Computed values

optB88-vdW//rev-vdW-DF2 predicts that Si2H6* dissociation to 2 SiH3* on Mo(321) pre-covered with 6.3 Br atoms/nm² (1.11 nm² surface supercell) (remark: not checked against measurements; an adsorbed state may be short-lived; it may split as it lands; the layer rearranges into a higher form than its reference, and a lower one may exist) has a reaction energy (each species adsorbed separately) of -1.98 eV. RPBE//r2SCAN+rVV10 gives the etch step (*Si)2(*SiH)Si• + IF5(g) → (*Si)2(*SiH)SiF + IF4(g) (the dangling bond taking F from IF5) on H/Si(100)-(2×1) with H-Si-Si-H dimers (1.18 nm² supercell) (remark: not checked against measurements; other bonds change too) a reaction energy (from the separated reactants to the separated products) of -1.99 eV, a reaction energy (from the separated reactants to the adsorbed products, before desorption) of -2.68 eV and a desorption energy of the gaseous product of 0.69 eV. r2SCAN+rVV10 predicts that the reaction Hf-O + NH3 → Hf-NH2 + H-O of one molecule with one Hf-O bond in HfAl2O5 with an amorphous structure (a single bond of length 3.89 Å selected for low TS energy, target Hf bound to 6 O, departing O bound to 1 Al plus 2 Hf at 64°, 67° and 134° from the bond) (remark: this method missed its lab check on reaction energies; a learned potential made the glass; other bonds change too; the search is unsure in glasses with a metal; the attacked bond doesn't fully break; counted from a lower form of the glass) has a reaction energy (from the free gas and the empty glass, negative if favourable) of -0.46 eV. rev-vdW-DF2//r2SCAN+rVV10 predicts that the etch step *TaOF + *F → TaOF2(g) (the Ta is an adatom, and takes F from the terrace) on Ta(110) with 3.3 F per nm² on its terrace (1.23 nm² cell) (remark: not checked against measurements; its electronic state is in doubt; the open-shell product is less sure) has a reaction energy (to the separated products) of 4.61 eV and a desorption energy of the gaseous product of 3.78 eV. r2SCAN+rVV10//rev-vdW-DF2 gives the decomposition of surface-bound CH3OH to surface-bound CH3O and H on Ru(0001) with 5.9 coadsorbed Cl atoms per nm² (1.02 nm² surface supercell) (remark: not checked against measurements) a reaction energy (each species adsorbed separately) of 0.03 eV. RPBE//rev-vdW-DF2 predicts that the elementary reaction *Al(Me-amd)(CH3)2 → *Al(Me-amd)(CH3) + *CH3 on RuAl(110) (Al/Ru termination) (Me-amd: N,N'-dimethylacetamidinate) (remark: this method puts whole depositions too far uphill) has a reaction energy (each species adsorbed separately) of -0.51 eV. rev-vdW-DF2 gives CH3CHCHC* → CH2CHCHC* + H* on θ-CuAl2(101) (Al/Cu-terminated) (remark: not checked against measurements; the surface itself rearranges) a reaction energy (each species adsorbed separately) of 0.30 eV. rev-vdW-DF2 gives iodine loss from adsorbed SiI2CH3 (SiI2CH3* → SiICH3* + I*) on the Mo/Si-terminated (110) slab of tetragonal MoSi2 (remark: not checked against measurements) a reaction energy (each species adsorbed separately) of 0.20 eV. rev-vdW-DF2 predicts that the decomposition of surface-bound HCHO to surface-bound HCO and H on Rh(111) with 3.0 coadsorbed CH2CHCH2 per nm² (1.01 nm² surface supercell) (remark: not checked against measurements) has a reaction energy (each species adsorbed separately) of -0.57 eV. r2SCAN+rVV10 gives the reaction Si-H + HBr → Si-Br + H2 of one molecule with one Si-H bond in silicon-rich hydrogenated amorphous silicon nitride (SiN:H) with 13% H (modelled as Si52N56H16) (mean over 3 typical bonds) (remark: this method missed its lab check on reaction energies; the glass is a bond-switching model) a reaction energy (from the free gas and the empty glass, with the by-product removed to the gas, negative if favourable) of -0.46 eV. RPBE//r2SCAN+rVV10 predicts that the etch step *TiF3 + *F → TiF4(g) (the Ti is an adatom, and takes F from the terrace) on Ti(0001) + 7.6 F nm⁻² (terrace) (surface unit cell of 1.19 nm²) (remark: not checked against measurements; its electronic state is in doubt; r2SCAN+rVV10's magnetism here may be an artefact) has a reaction energy (to the separated products) of 2.22 eV, a reaction energy (to the adsorbed products, before desorption) of 0.38 eV and a desorption energy of the gaseous product of 1.84 eV. RPBE//rev-vdW-DF2 gives the surface reaction Si3H8* + F* ⟶ SiH3SiH2SiH2* + HF* over a ZrSi2(021) slab with Si termination, in the c < a < b axis setting (remark: not checked against measurements; an adsorbed state has a lower form, perhaps behind a barrier; a pose with a barely broken bond is lower) a reaction energy (each species adsorbed separately) of 0.14 eV. optB88-vdW//rev-vdW-DF2 predicts that CH2CHCCH_ads → CHCHCCH_ads + H_ads on aluminum-terminated NiAl(100) (remark: not checked against measurements) has a reaction energy (each species adsorbed separately) of -0.01 eV. rev-vdW-DF2 on r2SCAN+rVV10 geometries predicts that the reaction Si-O + HF → Si-F + H-O of one molecule with one Si-O bond in amorphous Y2Si2O7 (at one 1.65 Å bond picked for a low product, with the attacked Si bonded to 4 O, and the leaving O to 1 Si and 2 Y at angles of 92° and 122° to the bond) (remark: the same calculation in r2SCAN+rVV10 missed its lab check on reaction energies; a learned potential made the glass; other bonds change too; the search is unsure in glasses with a metal; the molecule falls apart with no barrier) has a reaction energy (from the free gas and the empty glass, negative if favourable) of -1.20 eV. RPBE//rev-vdW-DF2 gives the elementary step CHCHCH* → C2H2* + CH* on CoSi2(110) with mixed Co/Si termination (remark: not checked against measurements) a reaction energy (each species adsorbed separately) of 0.76 eV. optB88-vdW//rev-vdW-DF2 gives the reaction Si3H8* → SiH3SiHSiH3* + H* on Si-terminated Mo3Si(110) precovered with 3.7 N(CH3)2 per nm² (1.35 nm² cell) (remark: not checked against measurements; the layer rearranges into a higher form than its reference, and a lower one may exist; an adsorbate has partly split; the search may have missed a lower arrangement of the layer) a reaction energy (each species adsorbed separately) of -0.42 eV. rev-vdW-DF2//r2SCAN+rVV10 predicts that the etch step (*As)2(*AsH)InBr → the surface without it + InBr(g) (InBr leaving; once the site has reacted with 1 HBr) on bare InAs(110) (1.57 nm² cell) (remark: not checked against measurements) has a reaction energy (to the separated products) of 1.94 eV. r2SCAN+rVV10//rev-vdW-DF2 gives conversion of surface-bound cyclo[C(CH3)CH(O)CHCHCH] to cyclo[C(CH3)CH(O)CHCCH] by O adatoms, with OH* as co-product, on Ir(100) (remark: not checked against measurements) a reaction energy (each species adsorbed separately) of 0.19 eV. RPBE//r2SCAN+rVV10 predicts that the etch step (*O)GeCl4 → the surface without it + GeCl4(g) (GeCl4 leaving; once the site has reacted with 4 HCl) on bare rutile GeO2(110) (1.07 nm² cell) (remark: not checked against measurements; sensitive to the slab's thickness) has a reaction energy (to the separated products) of -1.11 eV. HSE06-D3(BJ)//r2SCAN+rVV10 predicts that the etch step (*Ge)2GeBr2 → the surface without it + GeBr2(g) (GeBr2 leaving; once the site has reacted with 1 HBr) on Br-terminated Ge(111) (one Br per surface Ge atom) (1.25 nm² supercell) (remark: not checked against measurements; includes the relief of any strain from the step before; includes the strain of a crowded layer) has a reaction energy (to the adsorbed products, before desorption) of 0.23 eV. HSE06-D3(BJ)//r2SCAN+rVV10 gives the ligand transfer F* + SiBr(CH3)3 → Br* + SiF(CH3)3, which hands Br to a top Ga atom (originally bonded to 3 F and 2 O) on fluorinated β-Ga2O3 (010) surface with an F coverage of 11.6 nm⁻² (surface unit cell of 1.37 nm²) (remark: not checked against measurements; the ligand ends on another atom; the surface is metastable, as it has a lower form) a reaction energy (from the separated reactants to the separated products) of -0.93 eV and a desorption energy of the gaseous product of 0.52 eV. optB88-vdW//rev-vdW-DF2 gives the reaction cyclo[C(CH3)N(CH3)SiHN(CH3)]* → SiHN(C(CH3)(NCH3))(CH3)* on Ni/Si-terminated NiSi(010) (axes b < a < c) (remark: not checked against measurements) a reaction energy (each species adsorbed separately) of -0.12 eV. HSE06-D3(BJ)//r2SCAN+rVV10 gives the reaction O-H* + O-Ni(C5H5)* → (O)2Ni* + CpH (later ligand exchange; following O-H* + NiCp2 → O-Ni(C5H5)* + CpH; the grafted Ni is bonded to one O and one OH of the surface) on amorphous SiO2 with 4.1 OH per nm² (1.45 nm² cell) (remark: not checked against measurements; one patch of a glass that a learned potential made) a reaction energy (to the separated products) of 1.93 eV, a reaction energy (to the adsorbed products, before desorption) of 0.70 eV and a desorption energy of the gaseous product of 1.23 eV. rev-vdW-DF2 predicts that CH3F_ads → CH3_ads + F_ads on silicon-terminated Mo5Si3(110) (remark: not checked against measurements) has a reaction energy (each species adsorbed separately) of -1.96 eV.